Computed values

Pd8AuIn2 (space group C2/m, monoclinic) | DFT-PBEsol | near-Fermi-level density of states (DOS, window half-width ≈ 0.4 eV) 0.669 states/eV per atom | Hill shear modulus 53.77 GPa | aggregate Young's modulus Y (VRH) 146.3 GPa | Voigt-Reuss-Hill Poisson ratio ν_VRH 0.360 | polycrystalline longitudinal elastic wave velocity vl 4.462 km/s | isotropic aggregate VS 2.085 km/s
BaLaPd2As2 (space group P-3m1), neutral O interstitial, 24-atom cell, from the pure elements | BEEF-vdW (remark: doubtful: it includes the strain energy of another functional's geometry) | formation energy -2.46 eV
Ta2W (space group P-3m1, trigonal), (10-11) face, 9.2 Å film | DFT-HSE06 (remark: doubtful: it includes the strain energy of another functional's geometry) | surface energy σ 3.56 J/m2
Ba3AlSn2O9 (space group P-3m1) | HSE03+SOC | near-Fermi-level density of states (DOS, window half-width ≈ 0.4 eV) 0.555 states/eV per atom
FeCo5Ga2 (space group I4/mmm, tetragonal) | vdW-DF2 | near-Fermi-level density of states (DOS, window half-width ≈ 0.4 eV) 0.917 states/eV per atom | near-EF spin polarization -52.86 % | largest atomic spin magnetic moment 2.645 μ_B
huntite-type LaFe3B4O12, substitutional S impurity at the O site (site 3 of 3), 8.33% S | DFT-HSE06 (remark: not the ground state) | unit-cell parameter a 9.641 Å | unit-cell edge length c 7.954 Å | average distance from the dopant site to its nearest neighbor 1.782 Å | relative change in mean atomic volume 5.800 %
Sc3Ru2Ni (space group P4/mmm) | DFT-r2SCAN | near-Fermi-level density of states (DOS, window half-width ≈ 0.4 eV) 0.508 states/eV per atom
TaNb4Ga3 (space group I4/mcm), (101) surface, 11.3 Å film | DFT-PBEsol | surface energy σ 2.37 J/m2
SrCaNI (space group P-6m2, hexagonal), neutral missing Sr atom, 32-atom cell | DFT-HSE06 | theoretical widest gap in the density of states around EF 1.545 eV | theoretical electronic gap between occupied and empty levels 0.034 eV | net spin magnetisation per cell 2 μ_B | largest atomic spin magnetic moment 0.439 μ_B
Pd9Ni2Te (space group P4/mmm), Mn substituting for Pd (site 2 of 4), 1 in 18 | PET-OMat-S (machine-learned potential) | substitution energy E_sub -0.88 eV
In7Al (space group Fm-3m, cubic) | WC (remark: doubtful) | near-Fermi-level density of states (DOS, window half-width ≈ 0.4 eV) 0.576 states/eV per atom
Cd2SnSiP4 (space group I-4, tetragonal), (100) face, 11.5 Å film | r2SCAN+SOC (remark: doubtful: it includes the strain energy of another functional's geometry) | surface energy σ 0.90 J/m2
LiTiTe2 (space group P-3m1) | DFT-HSE06 | largest atomic spin magnetic moment 0.970 μ_B
Sr3In11 (space group C2/m), La substituting for Sr (12-fold site), 1 in 6 | DFT-PBEsol | near-Fermi-level density of states (DOS, window half-width ≈ 0.4 eV) 0.390 states/eV per atom
HfTi3S8 (space group R-3m, rhombohedral) | WC (remark: doubtful: it includes the strain energy of another functional's geometry) | ΔH_mix relative to TiS2 (Fd-3m) and HfS2 (Fd-3m) 9.121 meV atom⁻¹
SnPtS3Te (space group P3m1, trigonal) | DFT-HSE06 (remark: doubtful) | near-Fermi-level density of states (DOS, window half-width ≈ 0.4 eV) 0.176 states/eV per atom